DFT results

crystal & functional & remark & standard deviation over sites of the effective correlation energy U [eV] \\
\hline
N on O's site in amorphous Ga-Zn oxide (Ga:Zn = 5:1) & DFT (r2SCAN) & a learned potential made the glass; not checked against measurements, and a related check on crystals missed; a single hole may be bound too weakly & 0.47 \\